DFT results

With rev-vdW-DF2, we obtain for monoclinic CdSnO2 (No. 8) ((010) plane strained biaxially by -1.5%, remaining dimensions unchanged) an average nearest-neighbor distance of 2.243 Å, a shortest Sn–X distance (X in the first shell) of 2.166 Å and a distance from Sn to its farthest first-shell neighbor of 2.622 Å.

With DFT (PBEsol), we obtain for orthorhombic Ni3CoSi8 (No. 65) ((001) plane strained biaxially by +1%, remaining dimensions unchanged) an average nearest-neighbor distance of 2.318 Å, a shortest Ni–X distance (X in the first shell) of 2.331 Å and a distance from Ni to its farthest first-shell neighbor of 2.358 Å.

Calculations on AlBN2 (P3m1) (-2.4% biaxial strain in the (0001) plane, other dimensions held) with DFT (PBEsol) yield an average nearest-neighbor distance of 1.622 Å, a shortest Al–X distance (X in the first shell) of 1.777 Å and a distance from Al to its farthest first-shell neighbor of 1.876 Å.

With DFT (PBE), we obtain for tetragonal TiH2 (No. 139) (lattice fixed to that of ZrH2) an average nearest-neighbor distance of 2.084 Å and an average Ti-site bond length (8 nearest neighbors) of 2.084 Å.

With DFT (PBEsol), we obtain for orthorhombic SnTiGe2O8 (No. 65) (lattice fixed to that of HfSnGe2O8) an average nearest-neighbor distance of 1.953 Å and an average Ti-site bond length (6 nearest neighbors) of 1.984 Å.

Calculations on monoclinic ordered Cd0.6Hg0.2Mg0.1Zn0.1Te (No. 6) ((001) plane strained biaxially by +2%, remaining dimensions unchanged) with DFT (PBE) yield an average nearest-neighbor distance of 2.853 Å, a shortest Te–X distance (X in the first shell) of 2.707 Å and a distance from Te to its farthest first-shell neighbor of 2.929 Å.

Calculations on Ti2Al3C4 (P63/mmc) (+1% biaxial strain in the (11-20) plane, other dimensions held) with DFT (PBE) yield an average nearest-neighbor distance of 2.056 Å, a shortest Al–X distance (X in the first shell) of 1.888 Å and a distance from Al to its farthest first-shell neighbor of 2.071 Å.

With DFT-LDA, we obtain for tetragonal ordered HfSn0.5Si0.5O4 (No. 119) ((001) plane strained biaxially by +3%, remaining dimensions unchanged) an average nearest-neighbor distance of 1.855 Å, a shortest Hf–X distance (X in the first shell) of 2.097 Å and a distance from Hf to its farthest first-shell neighbor of 2.237 Å.

Calculations on tetragonal Bi2O2S (No. 139) (lattice fixed to that of Bi2O2Se) with DFT (PBE) yield an average nearest-neighbor distance of 2.545 Å and an average S-site bond length (20 nearest neighbors) of 3.581 Å.

Calculations on trigonal In2AgAu2 (No. 156) ((0001) plane strained biaxially by +4.5%, remaining dimensions unchanged) with PBE+D3(BJ) yield an average nearest-neighbor distance of 2.969 Å, a shortest Au–X distance (X in the first shell) of 2.865 Å and a distance from Au to its farthest first-shell neighbor of 3.182 Å.

With DFT (PBE), we obtain for cubic SnPtCuPd (No. 216) (lattice fixed to that of AgCuPtSn) an average nearest-neighbor distance of 2.796 Å and an average Pd-site bond length (8 nearest neighbors) of 2.796 Å.

With DFT-LDA, we obtain for a two-dimensional structure of ordered Ta0.75Nb0.25Se2 an average nearest-neighbor distance of 2.533 Å, a distance between the outermost atomic planes of 3.473 Å, a cell parameter a of 3.401 Å, a unit-cell parameter b of 11.74 Å and an average Nb-site bond length (6 nearest neighbors) of 2.598 Å.

With DFT (PBE), we obtain for cubic LaB6 (No. 221) (shear strain of +3% between the [110] and [001] directions) an average nearest-neighbor distance of 1.852 Å, a shortest B–X distance (X in the first shell) of 1.660 Å and a distance from B to its farthest first-shell neighbor of 1.767 Å.

With DFT (PBEsol), we obtain for a two-dimensional structure of BiLiBr4 (ε_biax = -0.5% in plane) an average nearest-neighbor distance of 2.772 Å, a distance between the outermost atomic planes of 3.369 Å, a shortest Bi–X distance (X in the first shell) of 2.818 Å and a distance from Bi to its farthest first-shell neighbor of 2.884 Å.

With PBE+D3(BJ), we obtain for tetragonal ordered Cd0.5Zn0.5SnO2 (No. 99) (lattice fixed to that of CuSn2ZnO4) an average nearest-neighbor distance of 2.131 Å and an average Cd-site bond length (4 nearest neighbors) of 2.224 Å.

Calculations on cubic MnHgSi (No. 216) (lattice fixed to that of AuMnSi) with DFT (PBE) yield an average nearest-neighbor distance of 2.597 Å and an average Hg-site bond length (8 nearest neighbors) of 2.597 Å.